According to r²SCAN, TaMo in #65 has an interband ε2 (3 eV) of 18 and an interband ε2 (5 eV) of 18. At the r²SCAN level, K<sub>2</sub>B<sub>4</sub>O<sub>5</sub>(OH)<sub>4</sub> in #60 shows a gap slope with pressure of 135 meV/GPa, a calculated gap slope with log volume of -4.12 eV, a calculated least direct gap slope with log volume of -4.12 eV and a hydrostatic bulk modulus of 30.5 GPa. According to r²SCAN, La3NiPd3 in Imm2 has a volume of 24 Å³/atom. According to r²SCAN shifted to the HSE06 gap, Na<sub>3</sub>EuF<sub>7</sub> in #8 has a calculated onset above band gap of 0.17 eV, an onset of direct absorption at 10 per μm of 1.41 eV, a direct absorption at 589 nm of 16 per μm and an efficiency of an ideal solar cell 0.5 μm thick by direct absorption of 28.3 %. At the r²SCAN+rVV10 level, C<sub>13</sub>H<sub>15</sub>N<sub>2</sub>O<sub>5</sub>PS in #2 shows an electrons per atom (filled shells, O 2p) of 4.4, a band centre from the valence band top (filled shells, O 2p) of -3.93 eV, an electrons per atom (filled shells, N 2p) of 3.5, a band centre from the valence band top (filled shells, N 2p) of -4.84 eV, an electrons per atom (filled shells, S 3p) of 4.6 and a band centre from the valence band top (filled shells, S 3p) of -1.05 eV. According to r²SCAN+rVV10, C<sub>10</sub>H<sub>14</sub>N<sub>2</sub>O<sub>6</sub> in #5 has an electrons per atom (filled shells, C 2p) of 2.5, a band centre from the valence band top (filled shells, C 2p) of -5.58 eV, an electrons per atom (filled shells, H 1s) of 0.6, a band centre from the valence band top (filled shells, H 1s) of -5.66 eV, an electrons per atom (filled shells, O 2p) of 4.7 and a band centre from the valence band top (filled shells, O 2p) of -3.61 eV. At the r²SCAN+rVV10 level, MgGaBi in #216 shows a formation energy of 0.0 eV/atom. According to r²SCAN, CaPt5Ga2 in Immm has a colour CIELAB (L*) of 81, a colour CIELAB (a*) of 0.00, a colour CIELAB (b*) of -2 and a colour CIELAB (C*) of 2. According to r²SCAN+U+rVV10, Ti2Te2O5F5 in P21/m has a formation energy of -2.5 eV/atom. At the r²SCAN level, MnPt<sub>4</sub>Cu in #11 shows a states at the Fermi level per eV per atom of its element (Mn 3d) of 0.22, a states at the Fermi level per eV per atom of its element (Pt 5d) of 0.68 and a states at the Fermi level per eV per atom of its element (Cu 3d) of 0.19. At the r²SCAN+rVV10 level, La<sub>6</sub>Bi<sub>2</sub>SbTe<sub>3</sub> in #12 shows a mean Bader basin volume (La) of 24.9 Å³, a mean Bader basin volume (Bi) of 45.9 Å³, a mean Bader basin volume (Sb) of 44.6 Å³ and a mean Bader basin volume (Te) of 44.0 Å³. At the r²SCAN level, Tl5Cu14Se10 in C2/m shows an interband ε2 (0.5 eV) of 3.4, an interband ε2 (0.75 eV) of 2.2, an interband ε2 (1 eV) of 3.3, an interband ε2 (1.25 eV) of 4.9, an interband ε2 (1.5 eV) of 6.3 and an interband ε2 (2 eV) of 9.7. At the r²SCAN level, Mg6ZnSn in P4/mmm shows a resistivity times mean free path along worst axis of 11.6 ×10⁻¹⁶ Ω m². At the r²SCAN level, AuSe<sub>2</sub> in #11 shows a colour CIELAB (L*) of 75, a colour CIELAB (a*) of 0.00, a colour CIELAB (b*) of 2 and a colour CIELAB (C*) of 2. At the HSE level, CdVBr<sub>4</sub> in #12 shows a calculated least direct gap of 3.21 eV. According to r²SCAN, CaAu<sub>8</sub>Bi<sub>3</sub> in #160 has an interband ε2 (0.5 eV) of 71, an interband ε2 (0.75 eV) of 48, an interband ε2 (1 eV) of 39, an interband ε2 (1.25 eV) of 36, an interband ε2 (1.5 eV) of 35 and an interband ε2 (2 eV) of 28.